Computed values

Compound	Space group	Case	Theory	Mean tensile surface stress (τ_11 + τ_22)/2 [N/m]
SnSr₂	Pnma	(101) face, Sr termination above Sn	r²SCAN	0.4
Sc8C3N	R-3m	(0001) surface, ending in 4 Sc over C3N	r²SCAN	-0.1
Zr₂S	Pnnm	(100) face, half a plane of S termination above Zr, S, Zr, Zr, Zr, ZrS, Zr, Zr, ZrS, Zr, Zr, Zr, S, Zr and 2 S	r²SCAN	1.5
GaY₃O	Cmcm	(130) face, Ga termination above Y	r²SCAN	1.3
Mo₉Se₁₁	Cmcm	(110) face, Se (out of MoSe₃) termination above Se, 2 Mo, MoSe₂ (out of MoSe₃) and Mo	r²SCAN	0.0
BiSr₂	I4/mmm	(101) face, half a plane of Sr termination above Sr and Bi	r2SCAN+rVV10	0.4
CuYSe₂	C2/m	(001) face, Se termination above Y	r²SCAN	0.4
Nb₃FeS₆	P6₃22	(0001) face, half a plane of Fe termination above 3 S	r²SCAN	-0.3
Co2RhPt	P4/mmm	(111) surface, ending in Co2RhPt over Co2RhPt	r²SCAN	2.3
La2SnO2S3	Pnma	(011) surface, ending in La over S	r²SCAN	-0.1
CuLa₂S₄	P2₁/c	(11-1) face, S termination above Cu (out of CuS), S (out of CuS), S, La, S, La and S	r²SCAN	0.9
Fe3Co	P4/mmm	(110) surface, ending in half a plane of FeCo over 2 Fe	r²SCAN	2.2
α-TiO	C2/m	(001) surface, ending in half a plane of O over TiO	r²SCAN	0.7
Ru₂ScSr₆O₁₂	C2/m	(001) face, O termination above 2 O	r²SCAN	1.3
InBiO₂	P6₃/mmc	(0001) face, half a plane of Bi termination above O	r²SCAN	2.0
AuCd-type PtMo	-	(100) face, PtMo termination above PtMo	r²SCAN	3.8
Ti6Rh7Al16	Fm-3m	(100) surface, ending in half a plane of Rh over Ti	r²SCAN	-1.0
RuSbAs	Pmn2₁	(010) face, Sb termination above Ru	r²SCAN	1.4
Mg9InBi2	P4/mmm	(113) surface, ending in Mg9InBi2 over Mg9InBi2	r²SCAN	1.1
Al₂Ru	Fddd	(010) face, Al termination above Ru	r²SCAN	1.8
Ga₁₀NiLa₂	I4/mmm	(101) face, Ga termination above Ga, Ga, Ga and La	r²SCAN	2.4
Sn₂NiCa	Cmcm	(010) face, Ca termination above 2 Sn	r²SCAN	0.6
Al₃RhY₁₀	P6₃/mmc	(10-11) face, half a plane of Y termination above Y and 2 Al	r²SCAN	1.3
AlNaGe	P4/nmm	(100) face, AlNaGe termination above AlNaGe	r²SCAN	0.3
NbAlSr₄O₈	P2₁/c	(100) face, Sr termination above O	r²SCAN	0.4
ZrIn	P4/mmm	(101) surface, ending in ZrIn over ZrIn	r²SCAN	1.7
Pd₃Sr₂Ge	R-3m	(01-12) face, half a plane of PdGe termination above Sr	r²SCAN	1.6
In₃AsP₂	Cc	(010) face, In₂AsP termination above In₂P₂	r2SCAN+rVV10	0.6
Pd₃CdO₄	Pm-3n	(100) face, half a plane of CdPd₂ termination above PdO₄	r²SCAN	1.0
Ba6Si2O	P21/c	(001) surface, ending in half a plane of O over 2 Ba	r²SCAN	0.0
C₁₂H₁₂Cl₄Cu₂N₆	C2/c	(001) face, H termination above CH, H (out of CuH), C (out of C₂H), C, Cl, N, C (out of CCl), CH (out of C₂H), Cu (out of CuH), C and NH₂Cl	r2SCAN+rVV10	0.3
C40 Sn₂Hf	-	(0001) face, Sn2Hf termination above Sn2Hf	r²SCAN	1.9